First-principles data

Formula & Theory & Remark & Shortest bond from adsorbate I to surface Zr [Å] & Longest I-Si bond length within the adsorbate [Å] & Si-H bond length within the adsorbate [Å] \\
\hline
SiHI3 adsorbed on Si-terminated ZrSi2(021) (axes c < a < b) & rev-vdW-DF2 & some starts fell apart, so it may be short-lived & 3.22 & 2.52 & 1.49 \\